Simulation summary

[r2SCAN on HSE06 geometries] zincite (ZnO), Mo incorporated on the Zn sublattice (Mo_{Zn}), charge +2, spin 1, about C3v symmetry, nucleus: O with 3 Zn at 1.97 Å and 1 Mo at 2.19 Å, 2.19 Å from the atom with the most spin: C_Q(¹⁷O) = 0.43 MHz, atomic spin population (Voronoi partitioning) = 0.037 electrons
[TASK] H_i point defect near the interface of a-La₂O₃ on a-SiO₂, 1.6 Å deep in the a-La₂O₃ layer measured from interface 2, with bonds to 1 La and 1 O when charged +1, and to 4 La when charged -1 (remark: one site in one model; a metastable level in HSE06; includes a wider rearrangement of the stack; the H stays a proton, with its electrons on the stack's own atoms; not converged with the cell's size; its depth differs with its charge; the same calculation in HSE06 missed its lab check): defect level (0/-1) above E_V of a-La₂O₃ = 1.59 eV
[BEEF-vdW on rev-vdW-DF2 geometries] uncoated GaN(101̄0) substrate, ordered monolayer of the phosphonic acid C12H27O3P (R-PO(OH)2 → RPO3H* + H*, R = dodecyl, H* on a surface anion) (remark: not checked against measurements; a small difference, which magnifies errors; at one density or more, protons moved, so the layer isn't quite the equation's product): incremental reaction energy per added molecule (2.43 → 3.04 nm⁻², negative if exothermic) = -5.6 eV, incremental reaction energy per added molecule (3.04 → 4.06 nm⁻², negative if exothermic) = -2.3 eV
[DD-r2SCAN] zircon-type ZrSiO₄, H interstitial defect neighboring La incorporated on the Zr sublattice (Hᵢ–La_{Zr}), charge-state-specific ground-state geometry (remark: the supercell may bias an open shell's anisotropy; not checked against measurements): ∂E^f/∂ε_biax, (001) plane, tensile ε > 0, q = +2, E_F = VBM = -286 meV/%, dE_f/dε for uniaxial stress ∥ [100] (ε > 0 in tension, q = +2, E_F = E_VBM, min. over orientations) = -152 meV/%, strain coefficient of the formation energy (tension positive) for uniaxial loading along [100] with free lateral relaxation, most positive over orientations, charge +2, Fermi level at E_V = -120 meV/%